DFT results

Compound; System; Theory; Remark; 0 K thermochemical threshold energy [eV]
electron-induced loss of a singly charged iodine cation from gas-phase GeClI leaving neutral GeCl and 2 free electrons; -; CCSD(T)//ωB97X-D3(BJ); not checked against measurements; 12.94
gas-phase dissociative ionization e⁻ + HCOOMe → CH2OCHO + H⁺ + 2 e⁻; parent molecule: methyl formate; CCSD(T)//ωB97X-D3(BJ); -; 17.83
negative-ion formation pathway Co(SiH3) + e⁻ → SiH3⁻ + Co in the gas phase; -; PBE0-D3(BJ)//ωB97X-D3(BJ); not checked against measurements; 1.08
gas-phase dissociative electron attachment e⁻ + c-C3F6 → C3F5⁻ (SMILES F[C]1C(F)(F)C1(F)F) + F; parent molecule: hexafluorocyclopropane; PBE0-D3(BJ)//ωB97X-D3(BJ); not checked against measurements; 2.21
the gas-phase dissociative ionization e⁻ + AsO2(OH) → AsO2 + OH⁺ + 2 e⁻; -; B2GP-PLYP-D3(BJ)//ωB97X-D3(BJ); not checked against measurements; 16.06
gas-phase ion-pair formation e⁻ + GeCl2(PMe3) → GeCl(PMe3)⁺ + Cl⁻ + e⁻; -; B2GP-PLYP-D3(BJ)//ωB97X-D3(BJ); not checked against measurements; 6.47
the gas-phase dissociative ionization e⁻ + SnF3 → SnF2 + F⁺ + 2 e⁻; -; ωB97M-V//ωB97X-D3(BJ); not checked against measurements; 20.00
the gas-phase dissociative ionization e⁻ + GaCl → Ga⁺ + Cl + 2 e⁻; -; r2SCAN-D4//ωB97X-D3(BJ); not checked against measurements; 10.96
electron-induced loss of a singly charged chlorine cation from gas-phase SiHFCl2 leaving neutral SiHFCl and 2 free electrons; -; r2SCAN-D4//ωB97X-D3(BJ); not checked against measurements; 17.79
the gas-phase dissociative ionization e⁻ + Hf(NEt2)2 → Hf(NEt2)⁺ + NEt2 + 2 e⁻; -; PBE0-D3(BJ)//ωB97X-D3(BJ); not checked against measurements; 9.35
reaction CH2OH(g) + e⁻ → CH2⁺(g) + OH⁻(g) + e⁻; parent molecule: hydroxymethyl radical; PBE0-D3(BJ)//ωB97X-D3(BJ); not checked against measurements; 13.42
the gas-phase dissociative ionization e⁻ + SiCl2(NEtMe) → SiCl2⁺ + NEtMe + 2 e⁻; -; B2GP-PLYP-D3(BJ)//ωB97X-D3(BJ); not checked against measurements; 11.82